DFT results

compound, symmetry, case, theory, remark, ΔE_f [eV]
YSc4AlN6, P2/m, "V_N^{0} center (site 4 of 4), 24-atom cell, from the pure elements", PBEsol, -, 3.79
CrTi3C3N, Cm, "neutral C vacancy (site 1 of 3), 32-atom cell, from the pure elements", HSE06, doubtful: it includes the strain energy of another functional's geometry, 1.48
Na2In2SiS6, Cc, "neutral S interstitial, 44-atom cell, from the pure elements", PET-OMat-S+D3(BJ) (machine-learned potential), -, 0.77
Mg6Ga5Al, Immm, "V_Ga^{0} center (site 3 of 3), 36-atom cell, from the pure elements", optB88-vdW, doubtful: it includes the strain energy of another functional's geometry, 0.97
GaAl5PAs5, Pmm2, "neutral Al-on-As antisite (site 2 of 5), 24-atom cell, from the pure elements", LDA, doubtful: it includes the strain energy of another functional's geometry, 2.94
HCuTlSO5, P2_1/m, "V_O^{0} center (site 1 of 4), 36-atom cell, from the pure elements", MACE-MPA-0 (machine-learned potential), -, 2.96
ZrS2I2, C2/m, "V_Zr^{0} center, 30-atom cell, from the pure elements", r2SCAN+D3(BJ), -, 7.44
La4BiAs2Te, P2/m, "Bi_Te^{0} center, 32-atom cell, from the pure elements", BEEF-vdW, doubtful: it includes the strain energy of another functional's geometry, 1.43